First-principles data

HfTa3C4 (Cmmm), (201) surface by DFT-r2SCAN => surface energy 1.8 J m⁻²
LiMgAlF6 (P321), gap: HSE06, wavelength: 589, thickness: 500 by r2SCAN with independent particles and HSE06's gap, at long wavelengths => n(0) (IPA) 1.38, independent-particle birefringence Δn in the long-wavelength limit 0.006
VBa3O5 (I4/mcm, #140) by r2SCAN+U => V/N 17 Å^3/atom
Ba5Co4MnO14 (P21), interstitial F by r2SCAN+U => E_bind (single F interstitial) 2.09 eV, volume occupied by a single inserted F atom -0.3 Å³, change in total cell magnetisation on addition of one fluorine atom 1 μ_B
AlSc3Si2 (Immm, #71) by DFT-r2SCAN => magnetic moment 0.0 μB per atom
Fe3Rh (Fm-3m) by DFT-r2SCAN => average vacancy-set energy 1.85 eV
defect chalcopyrite zinc aluminum selenide, neutral Se vacancy (V_Se) by DFT-r2SCAN => total magnetic moment difference (cell with one vacancy minus perfect cell) 0.00 μ_B
VGa2O4 (P4122, #91) by r2SCAN+U => magnetic moment 0.0 μB per atom